Calculations on the removal of one surface atom as SiCl2(g) on Si(110) bearing one H per top Si atom, following adsorption of 4.8 HCl per nm² (periodic surface cell, 1.25 nm² in area) with HSE06//r2SCAN+rVV10 (remark: not checked against measurements; a rebuilt layer, which a real surface needn't reach; an upper bound) yield a removal energy (at the easiest site found, with any ligands taken from the surface) of 1.33 eV.